First-principles data

compound; symmetry; method; distance to the next valence band [eV]
C7H14ClNO6; P-1; r2SCAN+rVV10; 0.01